Silver substituting for silicon in 3C-CSi (3C polytype, charge 0, spin 3/2, about Td symmetry, nucleus: Si with 4 C at 1.88 to 1.89 Å, 5.34 Å from the atom with the most spin, mean of 12 alike) was studied in hybrid DFT (HSE06) (remark: the isotropic part lacks core polarization), where its smallest-magnitude principal value of the ²⁹Si hyperfine tensor equals 0.43 MHz, its ²⁹Si hyperfine parameter A2 (principal values ordered by magnitude) equals 0.79 MHz and its largest-magnitude principal value of the ²⁹Si hyperfine tensor equals 0.86 MHz.

A rhodium interstitial defect in diamond cubic Si (Fd-3m) (charge +1, spin 1, about Td symmetry, nucleus: Si with 4 Si at 2.36 to 2.40 Å and 1 Rh at 2.75 Å, 2.75 Å from the atom with the most spin, mean of 6 alike) was studied in hybrid DFT (HSE06) (remark: rough, as it's sensitive to the k-mesh; the isotropic part lacks core polarization), where its smallest-magnitude principal value of the ²⁹Si hyperfine tensor equals -1.77 MHz, its ²⁹Si hyperfine parameter A2 (principal values ordered by magnitude) equals -2.53 MHz and its largest-magnitude principal value of the ²⁹Si hyperfine tensor equals -9.10 MHz.

C on N's site next to N on O's site in Si2N2O (Cmc21) (charge -1, spin 1/2, about C1 symmetry, nucleus: Si with 3 N at 1.62 to 1.76 Å and 1 C at 1.82 Å, 1.82 Å from the atom with the most spin) was studied in hybrid DFT (HSE06) (remark: the isotropic part lacks core polarization), where its smallest-magnitude principal value of the ²⁹Si hyperfine tensor equals 24.8 MHz, its ²⁹Si hyperfine parameter A2 (principal values ordered by magnitude) equals 25.6 MHz and its largest-magnitude principal value of the ²⁹Si hyperfine tensor equals 27.2 MHz.

Within hybrid DFT (HSE06), a pair made of magnesium substituting for silicon and a silicon-on-nitrogen antisite defect in beta-N4Si3 (charge 0, spin 1/2, on the N site with 3 Si at a mean 1.73 Å, about Cs symmetry, nucleus: Si with 3 N at 1.75 to 1.76 Å, with the most spin) (remark: the isotropic part lacks core polarization) is found to have a smallest-magnitude principal value of the ²⁹Si hyperfine tensor of -601 MHz, a ²⁹Si hyperfine parameter A2 (principal values ordered by magnitude) of -601 MHz and a largest-magnitude principal value of the ²⁹Si hyperfine tensor of -702 MHz.